Simulation summary

Q: What does HSE06-D3(BJ)//r2SCAN+rVV10 give for the reaction BH2* → BH* + H* (decomposition of an adsorbed fragment; the group's H moves to a surface Si atom that is three or more bonds from its site, and its B atom bonds to a surface Si atom that is two bonds from its site) at the two atoms of one dimer (Si-BH2 and Si-H) on otherwise clean Si(001)-2×1, with one C atom just under the site (2.36 nm² cell) (remark: r2SCAN+rVV10 missed its lab check on barriers; the surface rearranged as it relaxed)?
A: The forward reaction barrier, Ea,fwd is 0.93 eV and the reverse barrier height Eb,rev is 1.09 eV.

Q: What does RPBE//r2SCAN+rVV10 give for the reaction SiCl2(g) + Cl* → SiCl3* (insertion in a surface bond) at a surface Si atom on Si(001)-(2×1)-Cl surface (2.36 nm² surface cell) (remark: not checked against measurements)?
A: The ΔE‡ (from the adsorbed state) is 0.85 eV, the transition-state energy relative to the separated reactants is 1.00 eV, the reverse barrier height Eb,rev is 1.27 eV and the overall barrier height, largest energy difference between any state and a later, higher one is 1.00 eV.

Q: What does optB88-vdW//r2SCAN+rVV10 give for the reaction HfCp2Me2 → C12H15Hf* + H* (by C-H scission; HfCp2Me2 = bis(cyclopentadienyl)dimethylhafnium) on Cu (111), bare (0.88 nm² supercell) (remark: r2SCAN+rVV10 missed its lab check on barriers)?
A: The barrier height measured from the adsorbed state is 1.38 eV and the transition-state energy relative to the separated reactants is 0.52 eV.

Q: What does HSE06-D3(BJ)//r2SCAN+rVV10 give for the reaction O-Ga(NMe2)2* + H2O → O-Ga(NMe2)(OH)* + HNMe2 (co-reactant's ligand exchange; following O-H* + Ga(NMe2)3 → O-Ga(NMe2)2* + HNMe2; the grafted Ga is bonded to one O and one OH of the surface) on OH-terminated amorphous InGaZnO4 (6.9 OH/nm²) (1.16 nm² surface cell) (remark: r2SCAN+rVV10 missed its lab check on barriers; a higher saddle may lie on the way; a lower path may exist; one patch of a glass that a learned potential made)?
A: The ΔE‡ (from the adsorbed state) is 0.77 eV, the transition-state energy relative to the separated reactants is 0.16 eV and the barrier for the back reaction of the adsorbed products is 0.50 eV.

Task: estimate the HSE06-D3(BJ)//r2SCAN+rVV10 result for the reaction O-H* + SiMe3(NEt2) → O-SiMe3* + HNEt2 (SiMe3(NEt2) = (diethylamino)trimethylsilane) on a-HfO2 with a surface OH coverage of 6.7 per nm² (1.19 nm² supercell) (remark: r2SCAN+rVV10 missed its lab check on barriers; one patch of a glass that a learned potential made; the saddle covers only part of the step).
Answer: barrier height measured from the adsorbed state 0.90 eV and transition-state energy relative to the separated reactants -0.35 eV

Q: What does r2SCAN+rVV10 give for the etch step (*O)2SiF2 + H2O(g) → (*O)SiF2(OH) + *OH (H2O breaking the Si-O back bond) on amorphous SiO2 surface with 4.1 OH nm⁻² (initial Si site coordination: 2 F at 1.58/1.58 Å + 2 O at 1.59/1.61 Å, A_cell = 1.45 nm²) (remark: this method missed its lab check on barriers; one patch of a glass that a learned potential made; one site of one small amorphous model; the reference surface relaxed to a lower form; the surface is metastable, as it has a lower form)?
A: The barrier height measured from the adsorbed state is 1.05 eV, the transition-state energy relative to the separated reactants is 0.61 eV, the transition-state energy relative to the final state, ETS − EFS is 0.85 eV and the maximum energy climb along the reaction path, from any state to a later one is 1.05 eV.

Task: estimate the RPBE//r2SCAN+rVV10 result for the etch step SF6(g) → F (on 1 Pd) + F (on 3 Pd) + SF4 (on 1 Pd), where the SF4 is held only through its F, with no bond from its S to the surface (SF6 breaking its S-F bond) on bare Pd(111) (1.05 nm² cell) (remark: not checked against measurements; its electronic state is in doubt).
Answer: barrier height measured from the adsorbed state 0.80 eV, transition-state energy relative to the separated reactants 1.04 eV, transition-state energy relative to the final state, ETS − EFS 0.88 eV and maximum energy climb along the reaction path, from any state to a later one 1.04 eV

Q: What does r2SCAN+rVV10 give for the reaction Si-CH3 + H2S → Si-SH + CH4 of one molecule with one Si-CH3 bond in organosilicate glass (SiCOH) with CH3/Si = 2/3 (Si27C18O45H54 model) (bond with the minimum transition-state energy among those sampled) (remark: barely checked against measurements; the glass is a bond-switching model; probably about 0.2 eV too low, to judge by coupled cluster on molecules)?
A: The reaction barrier measured from the molecule's most stable state beside the bond is 2.17 eV.

Q: What does r2SCAN+rVV10 give for the reaction [C5H7O2]* + Mo(NtBu)2(NMe2)2 → NMe2* + [C5H7O2]Mo(NtBu)2(NMe2)* (Mo(NtBu)2(NMe2)2 = bis(tert-butylimido)bis(dimethylamido)molybdenum) at a full inhibitor layer of acetylacetone (enol) (bound by Hacac + OH* → C5H7O2* + H2O; 3.6 per nm²), less one molecule per cell, on a-Al2O3 with a surface OH coverage of 7.2 per nm² (1.11 nm² supercell) (remark: not checked against measurements; a lower path may exist; crowded by its periodic images; one patch of a glass that a learned potential made; the slab has a lower form)?
A: The barrier height measured from the adsorbed state is 2.73 eV.

Q: What does r2SCAN+rVV10 give for the reaction O-H* + BCl3 → O-BCl2* + HCl on amorphous Si2N2O with 1.7 NH2, 3.4 OH and 3.4 NH per nm² (1.18 nm² cell) (remark: this method missed its lab check on barriers; a lower path may exist; a proton moves first, over the path's highest saddle; includes a surface proton's move; its edge-sharing tetrahedra may be unusually reactive; one patch of a glass that a learned potential made; the slab has a lower form)?
A: The barrier height measured from the adsorbed state is 0.25 eV.

Task: estimate the ωB97M-V//r2SCAN+rVV10 with a CCSD(T) cluster correction result for the reaction GeH4(g) + H* → GeH3* + H2(g) (exchange with a surface group; the molecule's Ge atom gives one of its own H atoms to the leaving group, and takes the surface's) at a surface Ge atom next to Si on H-covered Si(001)-2×1 (2.36 nm² cell) (remark: not checked against measurements).
Answer: ΔE‡ (from the adsorbed state) 2.24 eV, transition-state energy relative to the separated reactants 1.97 eV, barrier for the back reaction of the adsorbed products 2.44 eV and overall activation energy, largest rise from any state to a later one, with desorption included 2.24 eV

Task: estimate the RPBE//r2SCAN+rVV10 result for the reaction Ga(CH3)2* → GaCH3* + CH3* (decomposition of an adsorbed fragment; the group's CH3 moves to a surface Ga atom that is bonded to its site, and its Ga atom bonds to a surface As atom that is two bonds from its site) at two bonded surface atoms (Ga-CH3 and As-Ga(CH3)2) on otherwise clean GaAs(110) surface (1.35 nm² surface cell) (remark: r2SCAN+rVV10 missed its lab check on barriers; a lower path may exist).
Answer: forward reaction barrier, Ea,fwd 0.61 eV and reverse barrier height Eb,rev 0.39 eV

Task: estimate the HSE06-D3(BJ)//r2SCAN+rVV10 result for the reaction SiH2* → SiH* + H* (decomposition of an adsorbed fragment; the group's H moves to a surface Ge atom that is two bonds from its site) bridging the two atoms of one dimer (Ge and Ge) on otherwise clean Ge(001)-2×1 with its in-plane lattice constant strained by +1.5% (2.64 nm² surface cell) (remark: r2SCAN+rVV10 missed its lab check on barriers).
Answer: forward reaction barrier, Ea,fwd 1.52 eV and reverse barrier height Eb,rev 1.21 eV

Q: What does optB88-vdW//r2SCAN+rVV10 give for the reaction [C4H7O]* + Ru(dmbd)(CO)3 → [C4H7O]Ru(dmbd)(CO)2* + CO (Ru(dmbd)(CO)3 = tricarbonyl(2,3-dimethylbutadiene)ruthenium) at a full inhibitor layer of butanal (bound by butanal → C4H7O* + ½ H2; 5.6 per nm²), less one molecule per cell, on TiN(100) (clean surface) (1.78 nm² supercell) (remark: not checked against measurements; from a constrained structure, not a true saddle; its electronic state is in doubt)?
A: The barrier height measured from the adsorbed state is 3.77 eV.

Task: estimate the r2SCAN on r2SCAN+rVV10 geometries result for the reaction Si-C + NH3 → Si-NH2 + H-C of one molecule with one Si-C bond in amorphous SiBCN with 8% H (modelled as Si28B24N54C8H10) (at the bond with the lowest transition state found) (remark: barely checked against measurements; the glass is a bond-switching model; this glass's gap and easiest reactions may be those of defects; probably about 0.2 eV too low, to judge by coupled cluster on molecules; the attacked bond doesn't fully break).
Answer: reaction barrier measured from the molecule's most stable state beside the bond 1.41 eV

Q: What does ωB97M-V//r2SCAN+rVV10 give for the reaction N-H* + Mo(NtBu)2(NMe2)2 → N-Mo(NtBu)(NHtBu)(NMe2)2* (Mo(NtBu)2(NMe2)2 = bis(tert-butylimido)bis(dimethylamido)molybdenum) on amorphous Si3N4 surface with 4.3 NH2 nm⁻² and 4.3 NH nm⁻² (2.33 nm² supercell) (remark: r2SCAN+rVV10 missed its lab check on barriers; a lower path may exist; its edge-sharing tetrahedra may be unusually reactive; one patch of a glass that a learned potential made; the slab has a lower form)?
A: The barrier height measured from the adsorbed state is 1.69 eV and the transition-state energy relative to the separated reactants is 0.48 eV.

Q: What does r2SCAN+rVV10 give for the reaction H2(g) + C2H5* → H* + C2H6(g) (exchange with a surface group; the molecule's H atom bonds to the surface group's C atom, and the rest of the molecule stays on the surface) at a surface Al atom on AlN(0001) with H background coverage around the reaction site (H coverage of 3/4 monolayer, adjacent Al-H group, surface supercell of 1.00 nm²) (remark: not checked against measurements; the saddle covers only part of the step)?
A: The ΔE‡ (from the adsorbed state) is 1.06 eV, the transition-state energy relative to the separated reactants is 0.68 eV and the reverse barrier from an intermediate is 1.20 eV.

Task: estimate the HSE06-D3(BJ)//r2SCAN+rVV10 result for the etch step CH3F(g) → CH3 (on 1 O) + F (on 2 Sr) (CH3F breaking its C-F bond) on pristine SrO-terminated (001) facet of SrTiO3 in its tetragonal phase (1.21 nm² surface cell) (remark: not checked against measurements).
Answer: barrier height measured from the adsorbed state 2.18 eV, transition-state energy relative to the separated reactants 1.73 eV and transition-state energy relative to the final state, ETS − EFS 3.45 eV

Q: What does ωB97M-V//r2SCAN+rVV10 give for the reaction Cl* + H* → HCl(g) (recombinative desorption) at the two atoms of one dimer (Si-Cl and Si-H) on otherwise H-covered Si0.75Ge0.25(001)-2×1 (2.41 nm² cell) (remark: r2SCAN+rVV10 missed its lab check on barriers; no saddle was found; one random arrangement of the alloy)?
A: The forward reaction barrier, Ea,fwd is 3.16 eV.

Task: estimate the RPBE//r2SCAN+rVV10 result for the reaction AlCl3(g) + H* → AlCl2* + HCl(g) (exchange with a surface group; the molecule's Cl atom bonds to the surface group's H atom, and the rest of the molecule stays on the surface) at a surface Ga atom on H-covered GaN(0001) (H on three top atoms in four, 1.05 nm² cell) (remark: not checked against measurements).
Answer: Ea from an intermediate 1.23 eV, transition-state energy relative to the separated reactants 0.62 eV, reverse barrier from an intermediate 0.70 eV and overall activation energy, largest rise from any state to a later one, with desorption included 1.23 eV

Task: estimate the ωB97M-V//r2SCAN+rVV10 result for the etch step *ZnF2 + *O + HF(g) + H2O(g) → *ZnF2-F + *O-H + H2O(g) (HF splitting its H-F bond over ZnF2 and O, with H2O as the proton's relay) on fluorinated wurtzite ZnO(0001), with 5.6 bridging F per nm² (1.08 nm² surface cell) (remark: not checked against measurements; a higher saddle may lie on the way; the barrier may be largely the molecule's release from another site; the polar slab has an unscreened field).
Answer: barrier height measured from the adsorbed state 1.33 eV and transition-state energy relative to the separated reactants -0.65 eV

Task: estimate the rev-vdW-DF2//r2SCAN+rVV10 result for the ligand transfer O* + SF4 → O-SF3* + F*, which hands F to a top In atom (originally bonded to 5 O) on adsorbate-free In2O3(111) (bixbyite) (1.78 nm² surface cell) (remark: not checked against measurements; a lower path may exist; the ligand ends on another atom).
Answer: barrier height measured from the adsorbed state 0.16 eV, transition-state energy relative to the separated reactants -0.62 eV and maximum energy climb along the reaction path, from any state to a later one 0.16 eV

Task: estimate the r2SCAN on r2SCAN+rVV10 geometries result for the reaction Zr-O + H2O → Zr-OH + H-O of one molecule with one Zr-O bond in non-crystalline ZrSiO4 (one bond selected for low product energy, r = 2.02 Å, CN(attacked Zr) = 6 O, CN(leaving O) = 3 Zr, angles to the bond at the leaving atom 92° and 159°) (remark: barely checked against measurements; a learned potential made the glass; other bonds change too; probably about 0.2 eV too low, to judge by coupled cluster on molecules; the search is unsure in glasses with a metal; includes the molecule's move from another atom, where it may react more easily; the attacked bond doesn't fully break; a higher saddle may lie on the way).
Answer: reaction barrier measured from the molecule's most stable state beside the bond 1.84 eV

Task: estimate the rev-vdW-DF2//r2SCAN+rVV10 result for the reaction SiHCl3(g) → SiHCl2* + Cl* (dissociative adsorption; SiHCl2 goes to the Si atom and Cl to the Ga atom) at the two atoms of one dimer (bare Si and bare Ga) on otherwise H-covered Si(001)-2×1 (2.36 nm² cell) (remark: r2SCAN+rVV10 missed its lab check on barriers).
Answer: ΔE‡ (from the adsorbed state) 0.40 eV, transition-state energy relative to the separated reactants -0.01 eV, reverse barrier height Eb,rev 1.44 eV and overall barrier height, largest energy difference between any state and a later, higher one 0.40 eV